Calculated properties

Q: What does DFT (PBEsol) give for CaCdO₂ [#166]?
A: The stiffness matrix element C13 is 85.20 GPa, the stiffness matrix element C33 is 196.6 GPa, the stiffness matrix element C44 is 49.23 GPa, the polycrystalline Poisson's ratio ν (Hill average) is 0.310, the longitudinal acoustic velocity (polycrystalline average) is 5.903 km/s and the isotropic aggregate VS is 3.097 km/s.

Q: What does DFT (PBEsol) give for AsLiSr [#187]?
A: The stiffness matrix element C13 is 10.17 GPa, the stiffness matrix element C33 is 90.67 GPa, the stiffness matrix element C44 is 19.24 GPa, the polycrystalline Poisson's ratio ν (Hill average) is 0.213, the longitudinal acoustic velocity (polycrystalline average) is 4.457 km/s and the isotropic aggregate VS is 2.690 km/s.

Q: What does r2SCAN meta-GGA give for Al₂SeSi [#122]?
A: The stiffness matrix element C13 is 48.01 GPa, the stiffness matrix element C33 is 103.2 GPa, the stiffness matrix element C44 is 45.75 GPa, the polycrystalline Poisson's ratio ν (Hill average) is 0.268, the longitudinal acoustic velocity (polycrystalline average) is 6.319 km/s and the isotropic aggregate VS is 3.560 km/s.

Q: What does r2SCAN meta-GGA give for AlC₂Ti [#123]?
A: The stiffness matrix element C13 is 136.4 GPa, the stiffness matrix element C33 is 382.2 GPa, the stiffness matrix element C44 is 98.39 GPa, the polycrystalline Poisson's ratio ν (Hill average) is 0.282, the longitudinal acoustic velocity (polycrystalline average) is 9.637 km/s and the isotropic aggregate VS is 5.314 km/s.

Q: What does DFT (PBEsol) give for SrPbSe2 [R-3m]?
A: The stiffness matrix element C13 is 38.25 GPa, the stiffness matrix element C33 is 75.23 GPa, the stiffness matrix element C44 is 41.60 GPa, the polycrystalline Poisson's ratio ν (Hill average) is 0.263, the longitudinal acoustic velocity (polycrystalline average) is 3.665 km/s and the isotropic aggregate VS is 2.077 km/s.

Q: What does N12 give for Cd₂MgSTe₂ [#156]?
A: The stiffness matrix element C13 is 27.69 GPa, the stiffness matrix element C33 is 75.62 GPa, the stiffness matrix element C44 is 13.24 GPa, the polycrystalline Poisson's ratio ν (Hill average) is 0.334, the longitudinal acoustic velocity (polycrystalline average) is 3.592 km/s and the isotropic aggregate VS is 1.792 km/s.

Q: What does vdW-DF-cx give for NaAsTe2 [R-3m]?
A: The stiffness matrix element C13 is 17.05 GPa, the stiffness matrix element C33 is 39.85 GPa, the stiffness matrix element C44 is 16.57 GPa, the polycrystalline Poisson's ratio ν (Hill average) is 0.254, the longitudinal acoustic velocity (polycrystalline average) is 3.287 km/s and the isotropic aggregate VS is 1.887 km/s.

Task: estimate the HSE12s result for BiTaTi₂ [#123].
Answer: stiffness matrix element C13 86.93 GPa, stiffness matrix element C33 268.9 GPa, stiffness matrix element C44 76.94 GPa, polycrystalline Poisson's ratio ν (Hill average) 0.275, longitudinal acoustic velocity (polycrystalline average) 4.726 km/s and isotropic aggregate VS 2.633 km/s

Task: estimate the DFT (PBEsol) result for BeHgS₄Zn₂ [#160].
Answer: stiffness matrix element C13 50.32 GPa, stiffness matrix element C33 157.5 GPa, stiffness matrix element C44 27.15 GPa, polycrystalline Poisson's ratio ν (Hill average) 0.322, longitudinal acoustic velocity (polycrystalline average) 4.776 km/s and isotropic aggregate VS 2.446 km/s

Q: What does DFT (PBEsol) give for HfPdRhZn [#119]?
A: The stiffness matrix element C13 is 164.8 GPa, the stiffness matrix element C33 is 254.2 GPa, the stiffness matrix element C44 is 89.04 GPa, the ħω_p (directional average) is 4.956 eV, the Drude ħω_p (ab-plane component) is 2.914 eV and the c-axis unscreened plasma energy is 7.530 eV.

Task: estimate the DFT (PBEsol) result for HfTiZnIn [P4mm].
Answer: stiffness matrix element C13 92.08 GPa, stiffness matrix element C33 154.4 GPa, stiffness matrix element C44 82.47 GPa, polycrystalline Poisson's ratio ν (Hill average) 0.300, longitudinal acoustic velocity (polycrystalline average) 4.397 km/s and isotropic aggregate VS 2.350 km/s

Task: estimate the DFT (PBEsol) result for CoNi₅ [#187].
Answer: stiffness matrix element C13 138.0 GPa, stiffness matrix element C33 421.3 GPa, stiffness matrix element C44 73.28 GPa, largest local spin magnetic moment μ_spin 1.732 Bohr magnetons, polycrystalline Poisson's ratio ν (Hill average) 0.316 and longitudinal acoustic velocity (polycrystalline average) 6.193 km/s

Task: estimate the DFT (PBEsol) result for Na₂PbSe₂ [#164].
Answer: stiffness matrix element C13 26.77 GPa, stiffness matrix element C33 47.64 GPa, stiffness matrix element C44 22.22 GPa, polycrystalline Poisson's ratio ν (Hill average) 0.294, longitudinal acoustic velocity (polycrystalline average) 3.391 km/s and isotropic aggregate VS 1.831 km/s

Q: What does HSE06 hybrid DFT give for B4P2BiSb [P-4m2]?
A: The stiffness matrix element C13 is 65.72 GPa, the stiffness matrix element C33 is 262.1 GPa, the stiffness matrix element C44 is 126.4 GPa, the polycrystalline Poisson's ratio ν (Hill average) is 0.161, the longitudinal acoustic velocity (polycrystalline average) is 6.803 km/s and the isotropic aggregate VS is 4.323 km/s.

Task: estimate the DFT (PBEsol) result for HfLiNi [#107].
Answer: stiffness matrix element C13 52.78 GPa, stiffness matrix element C33 103.3 GPa, stiffness matrix element C44 32.50 GPa, ħω_p (directional average) 3.705 eV, Drude ħω_p (ab-plane component) 3.867 eV and c-axis unscreened plasma energy 3.356 eV

Task: estimate the rev-vdW-DF2 result for AsBrSe [#186].
Answer: stiffness matrix element C13 11.35 GPa, stiffness matrix element C33 31.19 GPa, stiffness matrix element C44 9.52 GPa and polycrystalline Poisson's ratio ν (Hill average) 0.259